Compound; Space group; Case; measured; Method; Remark; Electron effective mass m* [mₑ]
orthorhombic boron monosulfide; Fmm2; on the lattice of BSe; -; DFT (LDA); -; 0.43
orthorhombic BTO; -; +3.6% shear strain between [001] and [010]; unstrained BaTiO3 (P4mm): electron mass 6.5 m_e; PBEsol+D3(BJ)-ATM; doubtful; 0.58
N; Cmcm; at 3 GPa; -; vdW-DF3-opt1; -; 1.68
C6H4F8N2O6; P-1; -0.5% uniaxial strain along [100]; -; rVV10; doubtful; 8.02
delafossite ScCuO2; R-3m; +4.5% biaxial strain in the (0001) plane; -; DFT-HSE06; -; 0.72
tetragonal AgLiCdSiSe4; I-4; -; -; DFT-PBEsol; -; 0.16
rhombohedral MgCd6S7; R3m; -; -; DFT-r2SCAN; -; 0.18
triclinic C6H12N2PdS4; P-1; -; -; rev-vdW-DF2; doubtful; 5.13
Sc2Bi2Sb2Te9; Cm; -; -; rev-vdW-DF2; -; 0.96
monoclinic ordered Cs2Mg0.5Cd0.5Pb; C2/m; -; -; SOGGA; doubtful: the gap is so narrow that the bands may be inverted; 0.37
orthorhombic Mo2VReS8; Imm2; -; -; r2SCAN+D3(BJ); -; 0.73
orthorhombic carbon dioxide; Pbcn; -; -; r2SCAN+D3(BJ)-ATM; -; 0.71
rhombohedral germanium carbide; R3m; on the lattice of SiC; -; LAK; -; 0.48
triclinic KHSO3; P-1; -; -; DFT-PBEsol; -; 1.43
orthorhombic Lu3NbO7; Pnma; -; -; DFT (LDA); doubtful; 2.57
trigonal RbZnCoH6; P312; -; -; DFT (LDA); -; 1.58
monoclinic C8H18N2Te4; C2/m; -; -; rVV10; -; 1.21
rhombohedral potassium hexafluoroantimonate; R-3; -; -; PBEsol+SOC; -; 0.86
36H-SiC; P3m1; +3% uniaxial strain along [0001]; unstrained SiC (α, P63mc): electron mass 0.6 m_e (averaged effective mass); DFT-HSE06; -; 0.53
monoclinic C4H9NO4Se; Pc; at 1.5 GPa; -; r2SCAN+D3(BJ)-ATM; doubtful; 2.12
Pb4Cd2O4BrCl3; P1; -1.5% biaxial strain in the (010) plane; -; r2SCAN+rVV10; -; 0.47
C12H4Cl4S4; P21/c; at 3 GPa; -; HSE06+D3(BJ); -; 6.78
orthorhombic ordered K2CuAs0.5Sb0.5; Amm2; -3% uniaxial strain along [100]; -; DFT-HSE06; -; 0.32
cubic Mg2SiSe4; Fd-3m; -; -; DFT-r2SCAN; -; 0.12
triclinic C26H12Se8; P-1; on the lattice of C26H12S8; -; optB88-vdW; -; 3.04
monoclinic C4OS5; Pc; at 2 GPa; -; rVV10; -; 1.59
rhombohedral HfZr3SnO10; R3m; -; -; DFT-r2SCAN; -; 2.17
cubic ZrRuFeSi; F-43m; -; -; DFT-r2SCAN; doubtful; 0.70
monoclinic C4HN5; P2_1/c; -; -; r2SCAN+D3(BJ)-ATM; -; 2.58
monoclinic Ga2F3; C2/m; -; -; DFT-r2SCAN; -; 0.65
tetragonal PbTaNO2; P4mm; on the lattice of CaTaNO2; -; DFT-HSE06; doubtful; 0.56
RTP (RbTiPO5); -; at 2.5 GPa; -; DFT-r2SCAN; doubtful; 2.23